{"compound": "AlLaPtAu", "space_group": "R3m", "method": "r2SCAN meta-GGA", "electrical resistivity at 300 K [uOhm cm]": 21.1}
{"compound": "PtNiCuAl3", "space_group": "P3m1", "system": "-2.4% uniaxial strain along [1-100]", "method": "DFT (PBEsol)", "electrical resistivity at 300 K [uOhm cm]": 10.4}